Simulation summary

Formula; System; Functional; Result
rock salt-type Al0.83Sc0.17N:Ga (50% of cations); cell and ions relaxed to zero stress, single Ga24Al16Sc8N48 SQS cell; r2SCAN+rVV10; "average Bader charge per Ga atom 1.74 e; average Bader charge per Sc atom 1.92 e; average Bader charge per Al atom 2.53 e; average Bader charge per N atom -2.03 e"
wz-GaN:Li,Hf with 4.17% Li and 8.33% Hf as percentages of all cation sites; cell and ions relaxed to zero stress, single Ga42Hf4Li2N48 SQS cell; r2SCAN+rVV10; "average Bader charge per Ga atom 1.66 e; average Bader charge per Hf atom 2.34 e; average Bader charge per Li atom 0.88 e; average Bader charge per N atom -1.68 e"
planar-constrained hexagonal h-GaN with 41.7% of the cations replaced by Sc; epitaxially strained to the (0001) plane of the wurtzite phase at +3% biaxial strain, single Ga28Sc20N48 SQS; r2SCAN+rVV10; "average Bader charge per Ga atom 1.67 e; average Bader charge per Sc atom 1.89 e; average Bader charge per N atom -1.76 e"
layered hexagonal (held flat) Ga0.75Sc0.25N with In on 8.33% of the cation sites; stress-free, one quasi-random Ga32Sc12In4N48 cell; r2SCAN+rVV10; "average Bader charge per Ga atom 1.68 e; average Bader charge per In atom 1.62 e; average Bader charge per Sc atom 1.90 e; average Bader charge per N atom -1.73 e"
wurtzite GaN doped with 8.33% In on the cation sites; (0001) film, biaxial strain ε = -3%, one quasi-random cation arrangement in a Ga44In4N48 cell; r2SCAN+rVV10; "average Bader charge per Ga atom 1.67 e; average Bader charge per In atom 1.58 e; average Bader charge per N atom -1.67 e"
planar-constrained hexagonal h-GaN with 8.33% of the cations replaced by Gd; epitaxially strained to the (0001) plane of the wurtzite phase at 0% biaxial strain, single Ga44Gd4N48 SQS; r2SCAN+rVV10; "average Bader charge per Ga atom 1.68 e; average Bader charge per Gd atom 1.91 e; average Bader charge per N atom -1.70 e"
rock salt-type Ga0.75Sc0.25N:B (4.17% of cations); cell and ions relaxed to zero stress, single Ga34Sc12B2N48 SQS cell; r2SCAN+rVV10; "average Bader charge per Ga atom 1.71 e; average Bader charge per Sc atom 1.92 e; average Bader charge per B atom 2.24 e; average Bader charge per N atom -1.78 e"
Hf0.5Zr0.5O2:Ga (6.25 cat%) in the monoclinic P21/c phase with compensating V_O on 1.56% of sites; epitaxially strained to the (001) plane of the polar phase at +1% biaxial strain, in its own lowest-energy orientation, single Hf15Zr15Ga2O63 SQS; r2SCAN+rVV10; "average Bader charge per Ga atom 2.00 e; average Bader charge per Hf atom 2.72 e; average Bader charge per Zr atom 2.68 e; average Bader charge per O atom -1.35 e"
wurtzite GaN with B on 16.7% of the cation sites; (0001) film at -2% biaxial strain, one quasi-random Ga40B8N48 cell; r2SCAN+rVV10; "average Bader charge per Ga atom 1.67 e; average Bader charge per B atom 2.24 e; average Bader charge per N atom -1.76 e"
planar-constrained hexagonal h-GaN with 16.7% of the cations replaced by Lu; epitaxially strained to the (0001) plane of the wurtzite phase at +3% biaxial strain, single Ga40Lu8N48 SQS; r2SCAN+rVV10; "average Bader charge per Ga atom 1.68 e; average Bader charge per Lu atom 1.96 e; average Bader charge per N atom -1.72 e"
ZB GaN:Zn (Zn on 6.25% of cation sites, compensating V_N on 2.08% of N sites); cell and ions relaxed to zero stress, single Ga45Zn3N47 SQS cell; r2SCAN+rVV10; "average Bader charge per Ga atom 1.65 e; average Bader charge per Zn atom 1.04 e; average Bader charge per N atom -1.64 e"
planar-constrained hexagonal h-GaN with 8.33% of the cations replaced by Y; epitaxially strained to the (0001) plane of the wurtzite phase at 0% biaxial strain, single Ga44Y4N48 SQS; r2SCAN+rVV10; "average Bader charge per Ga atom 1.68 e; average Bader charge per Y atom 2.00 e; average Bader charge per N atom -1.71 e"
wurtzite GaN with Sc on 25% of the cation sites, with the dopants confined to every second basal plane; stress-free, Ga36Sc12N48 cell; r2SCAN+rVV10; "average Bader charge per Ga atom 1.65 e; average Bader charge per Sc atom 1.88 e; average Bader charge per N atom -1.71 e"
ZB Ga0.75Sc0.25N containing 16.7% lanthanum (cation basis); cell and ions relaxed to zero stress, single Ga28Sc12La8N48 SQS cell; r2SCAN+rVV10; "average Bader charge per Ga atom 1.59 e; average Bader charge per Sc atom 1.86 e; average Bader charge per La atom 1.81 e; average Bader charge per N atom -1.70 e"
h-BN-like GaN with 6.25% Hf and 2.08% compensating vacancies on the cation sublattice, constrained to be planar; cell and ions relaxed to zero stress, single Ga44Hf3N48 SQS cell; r2SCAN+rVV10; "average Bader charge per Ga atom 1.70 e; average Bader charge per Hf atom 2.38 e; average Bader charge per N atom -1.71 e"
wurtzite GaN doped with 8.33% B on the cation sites; (0001) film, biaxial strain ε = -1%, one quasi-random cation arrangement in a Ga44B4N48 cell; r2SCAN+rVV10; "average Bader charge per Ga atom 1.67 e; average Bader charge per B atom 2.21 e; average Bader charge per N atom -1.71 e"
wurtzite GaN doped with 8.33% Sc on the cation sites; (0001) film, biaxial strain ε = -3%, one quasi-random cation arrangement in a Ga44Sc4N48 cell; r2SCAN+rVV10; "average Bader charge per Ga atom 1.67 e; average Bader charge per Sc atom 1.88 e; average Bader charge per N atom -1.69 e"
planar-constrained hexagonal h-GaN with 16.7% of the cations replaced by Gd; epitaxially strained to the (0001) plane of the wurtzite phase at +2% biaxial strain, single Ga40Gd8N48 SQS; r2SCAN+rVV10; "average Bader charge per Ga atom 1.66 e; average Bader charge per Gd atom 1.90 e; average Bader charge per N atom -1.70 e"
HfO2:Ga (18.8 cat%) in the monoclinic P21/c phase with compensating V_O on 4.69% of sites; cell and ions relaxed to zero stress, single Hf26Ga6O61 SQS cell; r2SCAN+rVV10; "average Bader charge per Ga atom 2.00 e; average Bader charge per Hf atom 2.71 e; average Bader charge per O atom -1.35 e"
GaN in the zinc blende structure with magnesium occupying 2.08% of the cation sites and oxygen 2.08% of the anion sites; cell and ions relaxed to zero stress, single Ga47MgN47O SQS cell; r2SCAN+rVV10; "average Bader charge per Ga atom 1.66 e; average Bader charge per Mg atom 1.70 e; average Bader charge per N atom -1.66 e; average Bader charge per O atom -1.41 e"
layered hexagonal (held flat) GaN with Zn on 12.5% of the cation sites and Si on 12.5% of the cation sites; stress-free, one quasi-random Ga36Zn6Si6N48 cell; r2SCAN+rVV10; "average Bader charge per Ga atom 1.70 e; average Bader charge per Si atom 3.12 e; average Bader charge per Zn atom 1.15 e; average Bader charge per N atom -1.81 e"
rock salt GaN with Nd on 4.17% of the cation sites; stress-free, one quasi-random Ga46Nd2N48 cell; r2SCAN+rVV10; "average Bader charge per Ga atom 1.73 e; average Bader charge per Nd atom 1.94 e; average Bader charge per N atom -1.74 e"
layered hexagonal (held flat) GaN with compensating vacancies on 4.17% of the cation sites and compensating vacancies on 4.17% of the N sites; variable-cell relaxation to zero stress, Ga46N46 supercell; r2SCAN+rVV10; "average Bader charge per Ga atom 1.69 e; average Bader charge per N atom -1.69 e"
rock salt-type GaN:Dy (16.7% of cations); cell and ions relaxed to zero stress, single Ga40Dy8N48 SQS cell; r2SCAN+rVV10; "average Bader charge per Ga atom 1.65 e; average Bader charge per Dy atom 1.96 e; average Bader charge per N atom -1.70 e"
wurtzite GaN doped with 50% Sc on the cation sites; cell and ions relaxed to zero stress, single Ga24Sc24N48 SQS cell; r2SCAN+rVV10; "average Bader charge per Ga atom 1.64 e; average Bader charge per Sc atom 1.89 e; average Bader charge per N atom -1.76 e"
wurtzite GaN with Gd on 33.3% of the cation sites; (0001) film at -2% biaxial strain, one quasi-random Ga32Gd16N48 cell; r2SCAN+rVV10; "average Bader charge per Ga atom 1.62 e; average Bader charge per Gd atom 1.87 e; average Bader charge per N atom -1.70 e"
zinc blende GaN with Lu on 41.7% of the cation sites; stress-free, one quasi-random Ga28Lu20N48 cell; r2SCAN+rVV10; "average Bader charge per Ga atom 1.60 e; average Bader charge per Lu atom 1.92 e; average Bader charge per N atom -1.73 e"
rock salt GaN with Sc on 4.17% of the cation sites; stress-free, one quasi-random Ga46Sc2N48 cell; r2SCAN+rVV10; "average Bader charge per Ga atom 1.76 e; average Bader charge per Sc atom 1.94 e; average Bader charge per N atom -1.76 e"
GaN, layered hexagonal, buckling suppressed by constraint, cation-site dopants Ca (8.33%) and Ge (8.33%); cell and ions relaxed to zero stress, single Ga40Ca4Ge4N48 SQS cell; r2SCAN+rVV10; "average Bader charge per Ga atom 1.69 e; average Bader charge per Ca atom 1.42 e; average Bader charge per Ge atom 2.09 e; average Bader charge per N atom -1.70 e"
wurtzite GaN doped with 8.33% Lu on the cation sites; (0001) film, biaxial strain ε = +2%, one quasi-random cation arrangement in a Ga44Lu4N48 cell; r2SCAN+rVV10; "average Bader charge per Ga atom 1.65 e; average Bader charge per Lu atom 1.97 e; average Bader charge per N atom -1.68 e"
t-phase ZrO2 (P42/nmc) with 6.25% Ga (cation-site basis) and 1.56% compensating O vacancies (O-site basis); epitaxially strained to the (111) plane of the polar phase at -1% biaxial strain, in its own lowest-energy orientation, single Zr30Ga2O63 SQS; r2SCAN+rVV10; "average Bader charge per Ga atom 1.99 e; average Bader charge per Zr atom 2.69 e; average Bader charge per O atom -1.34 e"
layered hexagonal (held flat) GaN with Ca on 4.17% of the cation sites and Nb on 2.08% of the cation sites; stress-free, one quasi-random Ga45Ca2NbN48 cell; r2SCAN+rVV10; "average Bader charge per Ga atom 1.70 e; average Bader charge per Ca atom 1.42 e; average Bader charge per Nb atom 2.40 e; average Bader charge per N atom -1.70 e"